Calculated properties

cubic sodium molybdate (Na₂MoO₄) in Fd3̄m, cubic / r²SCAN / calculated largest gap near E_F: 4.863 eV / calculated energy separation between the highest filled and lowest empty states: 4.863 eV; vs measured: optical gap 4.57 eV (absorption edge from [F(R)hv]^2 plot, UV-Vis diffuse reflectance)
Ga4AlAs5 in Cm, (010) surface, 4.0 Å film / PET-OMat-S (machine-learned potential) / specific surface energy: 0.5 J/m²
triclinic SnGeBi₄Te₈ in P1̄, triclinic, 2D sheet, 1 layer thick / HSE06@PBE / calculated min. direct gap: 1.331 eV
trigonal ordered W₀.₅Mo₀.₅Al₅ in P312, trigonal, point defect Zn_Al (site 3 of 5), substituted fraction x = 1/30 / GGA-PBEsol (remark: doubtful: it includes the strain energy of another functional's geometry) / substitution energy E_sub: 0.4 eV